Al$_{5}$InGa$_{2}$Sb$_{2}$As$_{6}$ (space group No. 6), uniaxially strained by +2% along [010], zero transverse strain by DFT (PBEsol) → electron effective mass 0.06 m₀
berlinite AlPO$_{4}$, -1% (0001) biaxial strain by DFT-LDA → electron effective mass 0.52 m₀
Ga$_{2}$Al$_{5}$BN$_{8}$ (space group No. 156) by DFT (PBE) → electron effective mass 0.31 m₀
Al$_{4}$N$_{3}$F$_{3}$ (space group No. 5) by DFT (PBE) → electron effective mass 0.34 m₀
W3TeO12 (space group Amm2) by DFT (PBE) → electron effective mass 0.52 m₀
hexagonal BN, -0.8% uniaxial strain parallel to [1-100] by SCAN → electron effective mass 0.53 m₀
Ge$_{3}$Si$_{3}$N$_{8}$ (space group No. 9) by PBE+D3(BJ) → electron effective mass 0.41 m₀
wurtzite ZnO by r2SCAN+D3(BJ)-ATM → electron effective mass 0.19 m₀; vs expt.: electron mass 0.27 m_e (wurtzite)
indium gallium aluminum phosphide In$_{2}$GaAlP$_{4}$ (space group No. 160) by mBJ → electron effective mass 0.18 m₀
lithium tantalum niobium oxide Li$_{2}$TaNbO$_{6}$ (space group No. 146), +1.5% uniaxial strain parallel to [1-100] by DFT (PBE) → electron effective mass 1.04 m₀
Cs$_{2}$SnBrClI$_{4}$ (space group No. 107) by DFT (PBEsol) (remark: doubtful: the gap is so narrow that the bands may be inverted) → electron effective mass 0.25 m₀
barium chloride BaCl$_{2}$ (space group No. 189), -0.5% uniaxial strain parallel to [11-20] by LAK → electron effective mass 0.58 m₀
MgGeO2 (space group C2/m), at 5 GPa by DFT-LDA (remark: doubtful: the k-points may have missed a band edge, or a crossing of bands) → electron effective mass 0.50 m₀
MgZnSn2O6 (space group R3), -1.5% biaxial strain in the (0001) plane by DFT (PBEsol) → electron effective mass 0.25 m₀
SiS2-type BeCl$_{2}$, +2% (100) biaxial strain by GLLB-SC → electron effective mass 0.70 m₀
SrGaGeH (space group No. 156) by DFT (PBEsol) (remark: doubtful) → electron effective mass 0.26 m₀
WSSe (space group Cm) by GLLB-SC → electron effective mass 0.52 m₀
lead tin oxide PbSnO$_{2}$ (space group No. 99) by DFT (PBE) → electron effective mass 0.28 m₀
Pb$_{2}$HgB$_{2}$O$_{6}$ (space group No. 166) by DFT (PBEsol) → electron effective mass 0.41 m₀
calcite (CaCO$_{3}$), -0.8% (0001) biaxial strain by r2SCAN meta-GGA → electron effective mass 1.83 m₀
Sb$_{2}$Te$_{3}$, nanosheet, in-plane uniaxial ε = +4%, ⊥ shortest lattice translation, other dimensions kept constant by DFT-LDA → electron effective mass 0.10 m₀
lutetium scandium aluminum oxide Lu$_{2}$ScAlO$_{6}$ (space group No. 87), under an applied pressure of 16 GPa by DFT (PBE) → electron effective mass 0.84 m₀
GeSi7 (space group Amm2), -1% biaxial strain in the (100) plane by GFN1-xTB (tight binding) (remark: doubtful: the gap is so narrow that the bands may be inverted) → electron effective mass 0.29 m₀
Mo$_{2}$SeTe$_{3}$ (space group No. 187) by r2SCAN meta-GGA → electron effective mass 0.67 m₀
GeSi3O8 (space group C2/m), +1% biaxial strain in the (010) plane by DFT (PBE) → electron effective mass 0.41 m₀
indium gallium aluminum nitride In$_{5}$GaAlN$_{7}$ (space group No. 160) by r2SCAN meta-GGA (remark: doubtful: the gap is so narrow that the bands may be inverted) → electron effective mass 0.04 m₀
Si$_{5}$GeN$_{8}$ (space group No. 6), +3% (001) biaxial strain by GFN1-xTB (tight binding) → electron effective mass 1.04 m₀
Sn$_{2}$SSe (space group No. 31), +3% biaxial strain parallel to (010), zero out-of-plane strain by DFT-LDA → electron effective mass 0.20 m₀
hafnium zirconium oxide HfZrO$_{4}$ (space group No. 11), -1% (010) biaxial strain by DFT (PBE) (remark: doubtful: the differences between the cells may be largely numerical noise or rounding) → electron effective mass 0.86 m₀
BaIn2Te4, sheet, on the lattice of BaBi2Te4 by GLLB-SC → electron effective mass 0.34 m₀
CuPO$_{2}$H$_{2}$ (space group No. 12) by PBE+D4 → electron effective mass 0.97 m₀
Na2Bi2S3Te (space group Cm), +1.6% uniaxial strain along [100] by PBEsol+D3 → electron effective mass 0.21 m₀